A Mo atom (in C5MoO5; bonded to 5 C, and to 2 Si and Co of the surface) of reacted Mo(CO)6 (split into C5MoO5 (on Co and Si) and CO (on Co)) on clean Si-Co-Si trilayer-terminated CoSi2(111) (coverage 0.91 × 10¹⁴ cm⁻²) was studied in RPBE ΔSCF on r2SCAN+rVV10 geometries (remark: its lab check passed, but had no case like this; its calibration, in a metal, may not carry over; other products may be lower; less sure for a transition metal in a compound), where its core-level Mo 3d5/2 binding energy (from the Fermi level, calibrated to one measured line) equals 228.08 eV.
Within transition-state theory on HSE06-D3(BJ)//r2SCAN+rVV10, the reaction [C5H7O2]* + Mo(CO)6 → [C5H7O2]Mo(CO)5* + CO at a full inhibitor layer of acetylacetone (enol) (bound by Hacac + OH* → C5H7O2* + H2O; 3.6 per nm²) on amorphous Al2O3 with 7.2 OH per nm² (1.11 nm² cell, gas at 10 Pa) (remark: not checked against measurements; one patch of a glass that a learned potential made; the slab has a lower form; with estimated vibrations) is found to have a log10 of the net rate per site in s⁻¹, ignoring competing reactions (150 °C) of -9.9, a log10 of the net rate per site in s⁻¹, ignoring competing reactions (250 °C) of -7.9 and a log10 of the net rate per site in s⁻¹, ignoring competing reactions (350 °C) of -6.6.
a 5-layer stack of BN in Ab Bc Cb Bc Cb stacking (sites lettered from the bottom, anions in capitals) was studied in r2SCAN+rVV10, where its lattice constant (fixed at the lone layer's) equals 2.498 Å.
the reaction of TiCl4 with CH3OH to form Ti(CH3O)Cl3 and HCl in the gas phase was studied in ωB97X-D3(BJ), where its Ti-Cl distance (reacting bond in the first reactant) equals 2.16 Å, its Ti-Cl Mayer bond order (reacting bond in the first reactant) equals 1.20, its Hirshfeld charge on the Ti in the first reactant equals 0.42 e, its H-O distance (reacting bond in the second reactant) equals 0.96 Å and its H-O Mayer bond order (reacting bond in the second reactant) equals 0.98.
Pt(CH3)2 + CH3OH → PtH(CH3O)(CH3)2 (gas phase, oxidative addition) was studied in PW6B95-D3(BJ)//ωB97X-D3(BJ) (remark: the same calculation in ωB97M-V missed its lab check on transition metals' reaction enthalpies), where its reaction enthalpy at 298 K equals 7.1 kJ/mol.
Within binary-encounter-Bethe (BEB) theory on Hartree-Fock orbitals with an ωB97M-V threshold, gaseous MoCl2Br3 (name: tribromodichloromolybdenum) (remark: not checked against measurements; its ionization threshold is unsure; Hartree-Fock's electronic state may differ from DFT's) is found to have a total electron-impact ionization cross section at 10 eV of 0.0651 Å², a total electron-impact ionization cross section at 12 eV of 0.534 Å², a total electron-impact ionization cross section at 15 eV of 3.06 Å², a total electron-impact ionization cross section at 20 eV of 8.43 Å², a total electron-impact ionization cross section at 30 eV of 15.1 Å² and a total electron-impact ionization cross section at 50 eV of 20.2 Å².
Within r2SCAN meta-GGA, a Si dangling bond (back-bonded to two Ge and one O) near the HfO2/SiO2/Si0.75Ge0.25(001) interface with Si0.75Ge0.25 strained to Si (0.4 Å into the Si0.75Ge0.25 from interface 4, the lower (001) face of Si0.75Ge0.25 against SiO2, total charge 0, reaction: Si• + HCl → Si-Cl + H) (remark: one path at one site in one model; the released atom ends up bonded, not free; only H's modes are counted, with one too many at the saddle; not checked against measurements) is found to have a zero-point correction to the forward barrier (with hydrogen) of -0.091 eV, a zero-point correction to the forward barrier (with deuterium) of -0.064 eV, a zero-point correction to the reverse barrier (with hydrogen) of -0.057 eV, a zero-point correction to the reverse barrier (with deuterium) of -0.040 eV, a zero-point correction to the reaction energy (with hydrogen) of -0.034 eV and a zero-point correction to the reaction energy (with deuterium) of -0.024 eV.
the decomposition of surface-bound CH3C(CH2)C(C)CH2 to surface-bound CH2C(C)C(CH2)CH2 and hydrogen adatom on Ru(10-15) was studied in harmonic transition-state theory on optB88-vdW//rev-vdW-DF2 (remark: the same calculation in rev-vdW-DF2 missed its lab check on barriers), where its log10 of the forward rate constant in s⁻¹ (200 °C) equals 4.9, its log10 of the forward rate constant in s⁻¹ (300 °C) equals 6.2, its log10 of the forward rate constant in s⁻¹ (400 °C) equals 7.2 and its log10 of the backward rate constant in s⁻¹ (300 °C, per site at unit coverages) equals 5.7.